Simulation summary

[rev-vdW-DF2] (101̄0)-oriented β-Si₃N₄ with 4.5 NH₂ and 4.5 NH surface species per nm², band of the Hf-N stretch of N bonded to two C and Hf (mixed with the rock of CH3 bonded to N; 2 modes per cell) at the reacting site after the step N-H* + Hf(NMe2)4 → N-Hf(NMe2)3* + HNMe2, 1.3 nm² per periodic cell (remark: the product may have lower forms): mean length of the stretching bonds = 2.067 Å
[rev-vdW-DF2] Cu(C₂H₅) on the (001) face of Al/Cu-terminated η2-CuAl in the b < c < a setting: net Bader charge on the adsorbate = -1.02 e, work function change on adsorption (one adsorbate per 1.23 nm²) = -0.10 eV, highest harmonic wavenumber of the adsorbate = 2986 cm-1
[HSE06] α-Al2O3 (space group R-3c), interstitial Fe, net spin 2 μB at charge +4 and 1 μB at charge +3 (remark: an unsure charge correction): mass-weighted displacement ΔQ between the charge states (+4/+3) = 0.97 amu^½ Å, largest displacement of an atom between the charge states (+4/+3) = 0.06 Å
[HSE06 on r2SCAN geometries] amorphous gallium-zinc oxide (1:2 Ga:Zn), Zn atom (bonded to 4 O; 2.59 Å from the defect) at interstitial H (charge +1; as a hydroxyl; nearest metals Zn at 2.4 Å, Zn at 2.5 Å, Zn at 2.6 Å, Zn at 3.2 Å and Zn at 3.2 Å) (remark: such values missed their lab check; a learned potential made the glass): quadrupole coupling C_Q of ⁶⁷Zn = 24.6 MHz